First-principles data

Task: estimate the rev-vdW-DF2 result for the reaction H2* → 2 H* on Ru/Si-terminated CsCl-type RuSi(110) precovered with 8.2 Cl per nm² (0.97 nm² cell) (remark: this method missed its lab check on clean surfaces' barriers; the layer has a lower arrangement that the search missed; the surface itself rearranges; the search may have missed a lower arrangement of the layer).
Answer: transition-state level on the energy profile, with the gas-phase reactant as zero 0.56 eV and ΔETS relative to the clean surface (gas-phase reference for both) 0.82 eV

Task: estimate the optB88-vdW//rev-vdW-DF2 result for SiH3CH3(ads) → SiH2CH3(ads) + H(ads) on Si-terminated tetragonal MoSi2(112), CH3-precovered at 6.5 nm⁻² (1.24 nm² surface supercell) (remark: the same calculation in rev-vdW-DF2 missed its lab check on clean surfaces' barriers; the surface itself rearranges; an adsorbed state may be short-lived; the layer has a lower arrangement that the search missed; the barrier may be far too high, as the path may not begin at the reactant's lowest pose; counts from the reactant's rearranged layer; the top may be too high, as its layer is in a higher form than the reactant's; may include a further rebuilding of the surface; the barrier may be far too high, as the top wasn't joined to the reactant; no saddle, as the path falls straight to the products).
Answer: energy of the highest point on the proposed reaction path with respect to the isolated adsorbed products 0.99 eV

Q: What does DFT-HSE06 give for Ge(Al)-Zn(Al) in wurtzite AlN [P63mc] (charge -1, spin 1/2, about C1 symmetry, nucleus: N with 3 Al at 1.86 to 1.88 Å and 1 Ge at 1.99 Å, 1.99 Å from the atom with the most spin) (remark: this charge is never the stable one)?
A: The ¹⁴N principal hyperfine coupling constant (smallest in magnitude) is 68.4 MHz, the nitrogen-14 hyperfine interaction tensor eigenvalue with the middle absolute value is 68.6 MHz, the ¹⁴N hyperfine A-tensor eigenvalue with the largest absolute value is 87.4 MHz and the core polarisation term of the ¹⁴N isotropic HFCC is -5.12 MHz.

Task: estimate the DFT-HSE06 result for a Be(C) center in diamond (C) (charge +1, spin 3/2, about Td symmetry, nucleus: C with 4 C at 1.53 to 1.54 Å, 5.05 Å from the atom with the most spin, mean of 12 alike).
Answer: isotropic ¹³C hyperfine coupling constant 0.54 MHz, ¹³C anisotropic hyperfine parameter b (A∥ = a + 2b) 0.55 MHz, ∫(ρ↑ − ρ↓) dV over the atom's Voronoi cell 0.009 electrons and p contribution to the site's PAW-sphere spin magnetisation 0.007 electrons

Task: estimate the r²SCAN+rVV10 result for an SnS-type monolayer of SnGeS2 (Ge and S above, Sn and S below) (uniform polarization reversal at fixed lattice, s is the path length over all atoms) (remark: not checked against measurements).
Answer: energy at s = 1.49 Å relative to the initial state 309.8 meV per 4-atom cell, energy at s = 1.72 Å relative to the initial state 90.4 meV per 4-atom cell and energy at s = 1.95 Å relative to the initial state -0.1 meV per 4-atom cell

Task: estimate the ωB97M-V/C-PCM//B3LYP-D4 result for the aqueous cleavage of the Sn-O bond of SnF3-OSi(OH)3 (a cluster model of a silicate of Sn) by HF (3 further explicit waters, etchant at 1 mol/L, a path on which the metal first binds the new group) (remark: this method missed its lab check; the metal has fewer neighbors than in many solids, so may react far more easily than its film; the metal may hold too few waters; ωB97M-V's barriers on metals are below measured ones; forms with a further bridge, which can be much lower, were left out).
Answer: largest free energy barrier at 25 °C measured from the reactants or any preceding minimum 45.5 kJ/mol and log10(k_Eyring/s⁻¹) per bond at 25 °C with 1 mol/L etchant 4.8

Task: estimate the r²SCAN on HSE06 geometries result for Al(Ga)-Mg(Ga) in β-Ga2O3 [C2/m] (charge +1, spin 1, on the Ga site with 6 O at a mean 2.00 Å and the Ga site with 6 O at a mean 2.00 Å, about C1 symmetry, nucleus: O with 2 Ga at 1.92 to 2.11 Å and 1 Mg at 2.14 Å, with the most spin).
Answer: oxygen-17 quadrupole coupling constant (QCC) -11.5 MHz and ∫(ρ↑ − ρ↓) dV over the atom's Voronoi cell 0.757 electrons

Task: estimate the harmonic transition-state theory on r²SCAN+rVV10//rev-vdW-DF2 result for the reaction Al(C2H5)* → Al* + C2H5* on Al/Cu-terminated η2-CuAl(001) (axes b < c < a) (remark: the same calculation in rev-vdW-DF2 missed its lab check on barriers).
Answer: base-10 logarithm of the forward reaction rate constant in s⁻¹ at 200 °C 8.3, base-10 logarithm of the forward reaction rate constant in s⁻¹ at 300 °C 8.9, base-10 logarithm of the forward reaction rate constant in s⁻¹ at 400 °C 9.4 and log10 of the reverse reaction rate per site in s⁻¹ at unit coverages and 300 °C 7.8

Q: What does DFT-r2SCAN give for an In atom (bonded to 5 O; 2.75 Å from the defect) at interstitial H (charge +1; as a hydroxyl; nearest metals Ga at 2.4 Å, In at 2.6 Å, In at 2.7 Å, In at 2.8 Å and In at 3.1 Å) in amorphous InGaO_x (In/Ga = 3/1) (remark: such values missed their lab check, which had only other elements; a learned potential made the glass)?
A: The ¹¹⁵In NQCC (C_Q) is 236 MHz and the EFG asymmetry parameter η is 0.56.

Q: What does HSE06 on r²SCAN geometries give for an O atom (bonded to 4 Zn; 2.67 Å from the defect) at an O vacancy (charge +2; the missing O was bonded to 1 Ga and 3 Zn; nearest metals Zn at 2.1 Å, Zn at 2.3 Å, Zn at 2.5 Å, Ga at 3.1 Å and Zn at 3.3 Å) in amorphous GaZnO_x (Ga/Zn = 1/2) (remark: such values missed their lab check; a learned potential made the glass; includes a lasting rearrangement of the glass)?
A: The ¹⁷O quadrupole coupling C_Q (eQV_zz/h) is 3.83 MHz.

Q: What does HSE06 on r²SCAN geometries give for an O atom (of a hydroxyl; neighbours Ga at 1.86 Å (which has 4 O), In at 2.26 Å (5 O); H at 0.986 Å; 0.99 Å from the defect) at interstitial H (charge -1; as a hydroxyl; nearest metals Ga at 2.4 Å, In at 2.7 Å, Ga at 2.8 Å, Ga at 3.1 Å and Ga at 3.2 Å) in amorphous InGaO_x (In/Ga = 1/2) (remark: such values missed their lab check; a learned potential made the glass; metals trap two of the electrons, and in HSE06 such forms are almost never as stable as charge +1; includes a lasting rearrangement of the glass)?
A: The ¹⁷O quadrupole coupling C_Q (eQV_zz/h) is 6.73 MHz and the EFG asymmetry parameter η is 0.67.

Task: estimate the harmonic transition-state theory on optB88-vdW//rev-vdW-DF2 result for the reaction Ti(N(CH3)2)4* → Ti(CH3NCH2)(N(CH3)2)3* + H* on Si-terminated C54-TiSi2(111) precovered with 13.2 H per nm² (1.82 nm² surface supercell) (remark: the same calculation in rev-vdW-DF2 missed its lab check on clean surfaces' barriers; the layer has a lower arrangement that the search missed; the surface itself rearranges; counts from the reactant's rearranged layer; the search may have missed a lower arrangement of the layer; may include a further rebuilding of the surface; any barrier to entering the layer is left out; may be too fast, as any rise to the separated fragments isn't counted).
Answer: base-10 logarithm of the reaction probability per incident gas molecule at 300 °C, if not blocked by the layer -7.7

Task: estimate the r²SCAN-D4//ωB97X-D3(BJ) result for gaseous Fe(chd)(CO)3 (name: tricarbonyl(1,3-cyclohexadiene)iron) (remark: not checked against measurements; the double hybrid and the other functionals disagree).
Answer: IP_vert 8.04 eV, IP_ad 7.55 eV, AEA (anion rearranges) 0.97 eV and vertical detachment energy of the rearranged negative ion 2.65 eV

Task: estimate the r²SCAN+rVV10 result for the band of the rock of CH3 bonded to Si (the 3rd highest in wavenumber of 3 such; one mode per cell) at the reacting site after the step Ge-H* + SiMe3(NMe2) → Ge-SiMe3* + HNMe2 on Ge(111), with one H on each top Ge atom (1.2 nm² cell) (remark: not checked against measurements; the product may have lower forms).
Answer: out-of-plane IR intensity per cell 0.0 km/mol

Q: What does RPBE//r²SCAN+rVV10 give for the reaction GaEt3 → GaEt2* + Et* (dissociative adsorption) on bare Si(100), with buckled dimers (p(2×2)) (1.18 nm² cell) (remark: not checked against measurements)?
A: The ΔE_ads of the pre-reaction complex (negative when bound) is 0.04 eV, the final-state energy referenced to the separated reactants is -1.76 eV and the reaction energy from the separated reactants to the product, at the best site found is -1.71 eV.

Task: estimate the DFT-r2SCAN result for a Zn atom (neighbours O at 1.93, 1.95, 2.08, 2.20 and 2.39 Å; nearest metal Zn at 2.95 Å; 2.58 Å from the defect) at interstitial H (charge +1; as a hydroxyl; nearest metals Zn at 2.6 Å, Ga at 2.8 Å, In at 2.8 Å, In at 2.8 Å and Ga at 2.9 Å) in In-Ga-Zn oxide (amorphous, 2:1:3 metal atomic ratio) (remark: such values missed their lab check; a learned potential made the glass; includes a lasting rearrangement of the glass; the sign means little, as η is near 1).
Answer: nuclear quadrupole coupling constant C_Q of ⁶⁷Zn -21.0 MHz and EFG asymmetry parameter η 0.92